Computed values

Q: What does r2SCAN+U give for brannerite-type CoV2O6 (at 300 K)?
A: The lattice thermal conductivity along the a axis within a single 100 nm grain is 3.2 W/m·K, the grain-interior phonon thermal conductivity parallel to b at 100 nm grain size is 5.8 W/m·K and the lattice contribution to the thermal conductivity along c within one grain of size 100 nm is 3.2 W/m·K.

Q: What does r2SCAN meta-GGA give for MgGeP2 (P-4m2) (at 600 K)?
A: The lattice thermal conductivity along the a axis within a single 100 nm grain is 9.9 W/m·K, the grain-interior phonon thermal conductivity parallel to b at 100 nm grain size is 9.9 W/m·K and the lattice contribution to the thermal conductivity along c within one grain of size 100 nm is 5.3 W/m·K.

Q: What does r2SCAN meta-GGA give for Tm2Si2O7 (C2/m) (at 600 K)?
A: The lattice thermal conductivity along the a axis within a single 100 nm grain is 4.0 W/m·K, the grain-interior phonon thermal conductivity parallel to b at 100 nm grain size is 2.3 W/m·K and the lattice contribution to the thermal conductivity along c within one grain of size 100 nm is 3.0 W/m·K.

Task: estimate the r2SCAN+U result for Sr3CaMnO6 (R-3c) (at 600 K).
Answer: lattice thermal conductivity along the a axis within a single 100 nm grain 2.3 W/m·K, grain-interior phonon thermal conductivity parallel to b at 100 nm grain size 2.3 W/m·K and lattice contribution to the thermal conductivity along c within one grain of size 100 nm 3.8 W/m·K